First-principles data

According to HSE06-D3(BJ)//r²SCAN+rVV10, the etch step (*O)2SiF2 + FNO(g) → (*O)SiF3 + *ONO (FNO breaking the Si-O back bond) on α-quartz SiO2(0001) with 9.7 F per nm² (1.44 nm² cell) (remark: one edge is a state of the slab's back) has a computed E_g of the thin slab before reaction, surface states included of 7.75 eV, an energy of the highest occupied state of the initial slab, referenced to vacuum of -10.33 eV, a vacuum-aligned LUMO level of the starting slab of -2.58 eV and a computed energy gap E_g of the thin slab with its surface states after reaction, before product desorption of 4.93 eV.
At the HSE06-D3(BJ)//r²SCAN+rVV10 level, the etch step (*Si)2(*SiCl)SiCl + Br2(g) → (*Si)2SiBrCl + *SiBrCl (Br2 breaking the Si-Si dimer bond) on silicon (100) surface in the 2×1 reconstruction with one chlorine atom at each end of every dimer (1.18 nm² cell) (remark: its k-points omit Γ, so the gap may be too wide) shows a computed E_g of the thin slab before reaction, surface states included of 1.95 eV, an energy of the highest occupied state of the initial slab, referenced to vacuum of -6.55 eV and a vacuum-aligned LUMO level of the starting slab of -4.60 eV.
According to HSE06-D3(BJ)//r²SCAN+rVV10, the etch step CHF3(g) → CHF2 (on 1 N) + F (on 1 Si), with the surface's N-Si parted (CHF3 breaking its C-F bond) on bare β-Si3N4(10-10) (1.32 nm² cell) has a computed E_g of the thin slab before reaction, surface states included of 2.73 eV, an energy of the highest occupied state of the initial slab, referenced to vacuum of -5.69 eV, a vacuum-aligned LUMO level of the starting slab of -2.96 eV and a computed energy gap E_g of the thin slab with its surface states after reaction, before product desorption of 2.97 eV.